- a-SiO<sub>2</sub> (4.1 OH/nm²), (cyclopentadienyl)tris(dimethylamido)hafnium adsorbed on a full inhibitor layer of butyl(dimethylamino)dimethylsilane (bound by SiMe2(nBu)(NMe2) + H* → SiC6H15* + C2H7N; 2.1 per nm²), less one molecule per cell,, 1.45 nm² supercell: transition-state theory on rev-vdW-DF2//r2SCAN+rVV10 (remark: not checked against measurements; one patch of a glass that a learned potential made; the slab has a lower form; with estimated vibrations) Arrhenius activation energy of molecular desorption (250 °C) 0.84 eV, log10 of the rate constant of molecular desorption in s⁻¹ (150 °C) 9.1, log10 of the rate constant of molecular desorption in s⁻¹ (250 °C) 11.0, log10 of the rate constant of molecular desorption in s⁻¹ (350 °C) 12.3
- clean W(110), Mo(CO)6 adsorbed on a full inhibitor layer of trichloro(propyl)silane (bound by Si(nPr)Cl3 → SiC3H7* + 3 Cl*; 1.3 per nm²), 1.48 nm² supercell: transition-state theory on optB88-vdW//r2SCAN+rVV10 (remark: not checked against measurements; the adsorbed molecule has taken so much charge that it has all but reacted; the inhibitors move aside, over an unknown barrier; with estimated vibrations) Arrhenius activation energy of molecular desorption (250 °C) 2.69 eV, log10 of the rate constant of molecular desorption in s⁻¹ (150 °C) -12.5, log10 of the rate constant of molecular desorption in s⁻¹ (250 °C) -6.4, log10 of the rate constant of molecular desorption in s⁻¹ (350 °C) -2.2
- amorphous Si<sub>3</sub>N<sub>4</sub>, surface groups: 4.3 NH<sub>2</sub>/nm² + 4.3 NH/nm², Si2Cl6 adsorbed, 1.16 nm² supercell: transition-state theory on rev-vdW-DF2//r2SCAN+rVV10 (remark: not checked against measurements; includes a surface proton's move; one patch of a glass that a learned potential made; the slab has a lower form) Arrhenius activation energy of molecular desorption (250 °C) 1.03 eV, log10 of the rate constant of molecular desorption in s⁻¹ (150 °C) 6.9, log10 of the rate constant of molecular desorption in s⁻¹ (250 °C) 9.2, log10 of the rate constant of molecular desorption in s⁻¹ (350 °C) 10.8, log10 of the rate constant of molecular desorption in s⁻¹ (450 °C) 11.9